{"formula": "triclinic RuBa3P3", "sg": "P1", "xc": "r²SCAN", "D_calc [g/cm3]": 5.10, "energy above the convex hull of competing phases [meV/atom]": 75, "cohesive energy (E_coh) [eV/atom]": 4.35, "total density of states (TDOS) at EF [per eV per atom]": 0.11}
{"formula": "monoclinic Sn2MnHf", "sg": "Cm", "xc": "r²SCAN", "D_calc [g/cm3]": 9.54, "energy above the convex hull of competing phases [meV/atom]": 63, "cohesive energy (E_coh) [eV/atom]": 4.19, "total density of states (TDOS) at EF [per eV per atom]": 0.48}